r²SCAN run on CaCoCrVSe6 (space group P1) (remark: the magnetic order is undecided) finished: maximum local magnetic moment = 2.85 μ_B, magnetisation μ0M = 0.28 T, absolute DOS spin polarization at EF = 97 %, energy change from FM to the most stable non-FM ordering = 3 meV per magnetic atom
r2SCAN+rVV10 run on NbRuS₄ (space group C2/m) finished: V/N = 18.9 Å^3/atom
r2SCAN+rVV10 run on NiAs-type VTe finished: bulk modulus = 69 GPa
r2SCAN+rVV10 run on Ni3RuSb3 (space group Cmcm) finished: total magnetic moment per atom = 0.00 μB/atom
r2SCAN+U run on Mn₃Fe₉O₁₆ (space group P-4m2) finished: maximum local magnetic moment = 3.99 μ_B, magnetisation μ0M = 0.79 T, energy change from FM to the most stable non-FM ordering = -154 meV per magnetic atom
r²SCAN run on SrV₃NSe₄ (space group P2/m) finished: V/N = 20.9 Å^3/atom
r²SCAN run on Cu₂Zn₂O₃ (space group C2) finished: density = 6.08 g/cm^3, energy above the lowest-energy combination of other phases = 46 meV atom⁻¹, cohesive energy = 3.86 eV per atom, DOS at the Fermi level = 0.02 per eV per atom
r²SCAN run on K₂BaGd₂O₅ (space group R3m) finished: E(lowest collinear) − E(spin spiral) = 0.5 meV per magnetic atom
r2SCAN+rVV10 run on Au₅SbS₄ (space group P-1) finished: formation enthalpy = -0.09 eV per atom
r²SCAN run on SrCuS₂O₆ (space group P-1) finished: computed band gap = 0.89 eV
r²SCAN run on Al₂HfN₃ (space group Cmc2₁) finished: total magnetic moment per atom = 0.00 μB/atom
HSE run on clinopyroxene CaMgGe₂O₆ finished: computed band gap = 5.17 eV
r²SCAN run on LaMnNi2 (space group P4/mmm) finished: maximum local magnetic moment = 3.66 μ_B, magnetisation μ0M = 0.03 T, absolute DOS spin polarization at EF = 6 %, energy change from FM to the most stable non-FM ordering = -145 meV per magnetic atom
HSE run on NaSmS₂ (space group R-3m) (remark: 4f levels left out) finished: computed band gap = 3.11 eV
r²SCAN run on SrLa₂ZnO₅ (space group Ccce) finished: computed band gap = 4.35 eV
r2SCAN+U run on NiFeHfO₅ (space group Pna2₁) finished: total magnetic moment per atom = 0.00 μB/atom
r2SCAN+rVV10 run on Ba₂Ag₂PbBi₂Te₄ (space group P-3m1) finished: V/N = 36.0 Å^3/atom
r2SCAN+rVV10 run on InSiS (space group R3m) finished: V/N = 25.1 Å^3/atom
r2SCANh run on Li6Ag4Mg5Si5S20 (space group Pc) finished: computed band gap = 4.13 eV
r2SCAN+rVV10 run on ScHf(CN₃)(CN₂) (space group P2₁/m) finished: formation enthalpy = -0.96 eV per atom
r²SCAN run on LaGa₃O₆ (space group I4₁/acd) finished: formation enthalpy = -2.42 eV per atom
r²SCAN run on SrMoFe (space group Cmcm) finished: formation enthalpy = 0.20 eV per atom
r²SCAN run on Ti2NbAl2 (space group R-3m) finished: total magnetic moment per atom = 0.00 μB/atom
r2SCAN+rVV10 run on RbInO2 (space group I-42d) finished: shear modulus μ = 14 GPa, E-modulus = 39 GPa